First-principles data

At the DFT (r2SCAN) level, CeAgPb in P63mc shows a DOS near E_F (about ±0.2 eV) of 2.110 states/eV per atom, a DOS spin polarization near E_F of 96.49 % and a maximum local spin moment of 0.840 Bohr magnetons.
According to DFT (PBEsol), the (110) face of magnesium beryllium selenide (MgBeSe2) in I-42d (slab thickness = 10.0 Å) has an E_vac − E_CBM of 3.31 eV.
According to r2SCAN+D3(BJ)-ATM, the point defect Ag_Ge (q = 0) in AgAlGeSe4 in I-4 (calculated in a cell of 35 atoms) has a calculated maximum gap around the Fermi energy of 1.364 eV and a calculated occupied-unoccupied gap of 0.000 eV. When undoped AgAlGeSe4 (phase not stated) is measured, the optical gap is 2.02 eV (298 K).
According to DFT (r2SCAN), the (100) face of V2MnPd8 intermetallic in C2/m (slab thickness = 13.2 Å) has a magnetic moment per atom of 0.81 Bohr magnetons per atom.
According to DFT (PBEsol), Au2Ag8Zn in C2/m has a lowest q = 0 optical phonon frequency ν_opt (minus sign if imaginary) of 64.84 cm-1.
At the hybrid DFT (HSE06) level, Ag substituting for Sr in SrTa2O6 in Pnma (1 in 4) shows a unit-cell parameter a of 11.19 Å, a b of 7.597 Å, a lattice parameter c of 5.567 Å, an average distance from the dopant site to its 8 nearest neighbors of 2.677 Å and a volumetric strain based on volume per atom of -0.352 %.
At the hybrid DFT (HSE06) level, the (100) face of Nb6MoCr intermetallic in I4/mmm (slab thickness = 9.0 Å) shows a calculated band gap E_g of 0.00 eV.
At the MS-PBEl level, Li2TlAsSe2S2 in Fmm2 (remark: doubtful: it relaxed to a cell whose proportions differ from the given one's by over 8%) shows a m_e* of 1.01 m₀.
At the hybrid DFT (HSE06) level, SNAS (Sr3Al3Si2NbO14) shows a calculated band gap E_g of 5.66 eV.
According to r2SCAN+D3(BJ), the point defect As_S (site 4 of 6) in ordered SnS1.5Se0.5 in P3m1 (1 out of 18) has a unit-cell parameter a of 3.726 Å, a lattice parameter c of 23.78 Å, an average distance from the dopant site to its 3 nearest neighbors of 2.660 Å and a volumetric strain based on volume per atom of 0.096 %.
According to hybrid DFT (HSE06), the point defect Cl_O (site 11 of 12) in iron aluminum oxide (Fe9Al15O32) in C2/m (1 out of 32) (remark: not the ground state) has a net spin magnetization integrated over the cell of 36 Bohr magnetons and a maximum local spin moment of 3.650 Bohr magnetons.
At the PET-MAD-S 1.6 (machine-learned potential) level, Si(010) in P2_1/m (5.8-Å-thick slab passivated with hydrogen) shows an excess energy per unit surface area vs. the bulk and free H2 molecules of 0.184 J m⁻².
At the optPBE-vdW level, the (100) face of Pd8AgZn2 intermetallic in C2/m (slab thickness = 6.5 Å) shows a vacuum work function of 4.95 eV.
At the hybrid DFT (HSE06) level, the (110) surface of Ti4AuIn3 in P4/mmm (6.2 Å film) (remark: doubtful: it includes the strain energy of another functional's geometry) shows a surface energy γ of 1.45 J m⁻².
At the BEEF-vdW level, the point defect Te_As (site 3 of 3) in InGa5PAs5 in P2 (1 out of 10) (remark: doubtful: it includes the strain energy of another functional's geometry) shows a ΔE_sub of 0.59 eV.
At the SevenNet-0 (machine-learned potential) level, the point defect Al_i (q = 0) in Ca2AgGa3Al4 intermetallic in P-4m2 (supercell size: 30 atoms, reference: pure elements) shows a formation enthalpy of 1.25 eV.
At the r2SCAN+rVV10 level, the (11-20) face of rubidium lithium yttrium chloride (RbLi2YCl6) in R-3 (slab thickness = 6.5 Å) shows a calculated direct band gap of 5.136 eV.
At the r2SCAN+D3(BJ)-ATM level, a neutral Ge vacancy in Ag3GeS4 in Pmn21 (32-atom cell) shows a DOS near E_F (about ±0.4 eV) of 0.459 states/eV per atom.
At the DFT (PBEsol) level, manganese bismuth iron oxide (MnBi2FeO6) in R-3 shows a magnetic moment per atom of 0.70 Bohr magnetons per atom.
At the DFT (r2SCAN) level, the point defect Al_P (q = 0) in ordered AlP0.25As0.75 in I-42m (calculated in a cell of 64 atoms) shows an average outward movement of the atoms coordinating the defect site of 0.166 Å and a maximum host-atom displacement of 0.174 Å.
At the MACE-MPA-0+D3(BJ) (machine-learned potential) level, a sheet of NbTeSeI2 in C2/m (1 layer) shows an energy of cleavage of 0.43 J m⁻².
At the DFT (PBEsol) level, the point defect V_S (q = 0) (site 1 of 4) in wurtz-kesterite Li2CoSnS4 (calculated in a cell of 32 atoms) shows a net spin magnetization integrated over the cell of 12 Bohr magnetons and a maximum local spin moment of 2.140 Bohr magnetons.
At the vdW-DF-cx level, a (11-20) slab of barium palladium germanide (Ba2PdGe) (≈9-Å-thick layer with the outermost Pd substituted by Au, indices in the ordered crystal's lattice basis) shows a vacuum work function of 1.97 eV.
At the hybrid DFT (HSE06) level, the (110) face of MoRu2Al intermetallic in P4/mmm (slab thickness = 6.3 Å) shows a calculated band gap E_g of 0.00 eV.
According to rVV10, Hf3Ti2Se8Te2 in Cm has a DOS near E_F (about ±0.4 eV) of 0.332 states/eV per atom, a Voigt–Reuss–Hill shear modulus of 20.04 GPa, a Hill Young's modulus E_H of 49.91 GPa and a VRH Poisson's ratio of 0.245.
At the DFT (r2SCAN) level, the (10-10) face of lithium yttrium arsenide (Li3YAs2) in P-3m1 (slab thickness = 10.9 Å) shows an IP of 4.01 eV.
According to r2SCAN+SOC, TaW5Mo intermetallic in Fmm2 has a DOS near E_F (about ±0.2 eV) of 0.381 states/eV per atom.
At the DFT-LDA level, the point defect Re_Ta in tantalum boride (TaB2) in P-3m1 (1 out of 18) (remark: doubtful: it includes the strain energy of another functional's geometry) shows a ΔE_sub of 2.81 eV.
According to DFT-LDA, the (001) face of Mg5Ga2 intermetallic in C2/c (slab thickness = 4.5 Å) has a vacuum work function of 3.32 eV.
At the DFT (PBEsol) level, AgCuTeO(100) in P4/nmm (slab thickness = 3.8 Å) shows a vacuum work function of 5.01 eV.
At the PET-OMat-S (machine-learned potential) level, the point defect Tl_Pt (q = 0) (11-fold site) in platinum thallium phosphide (Pt5TlP) in P4/mmm (supercell size: 28 atoms, reference: pure elements) shows a formation enthalpy of 1.92 eV.
According to hybrid DFT (HSE06), Si substituting for P (site 1 of 5) in In3Ga5P8 in Amm2 (1 in 16) has a calculated maximum gap around the Fermi energy of 1.291 eV and a calculated occupied-unoccupied gap of 0.000 eV.